cuprous oxide (space group Pn-3m), N(O)–H(i) complex, charge 0, atom: Cu with 1 N at 1.87 Å and 1 O at 1.88 Å, 1.9 Å from the defect
functional: PBEsol ΔSCF on r2SCAN geometries
remark: such values missed their lab check, which had only other elements
Cu 2p BE shift vs. pristine crystal: 0.15 eV